DFT results

Calculations on TiNb3Cr8 (P3m1) with DFT-r2SCAN yield a N(EF) of 0.63 per eV per atom.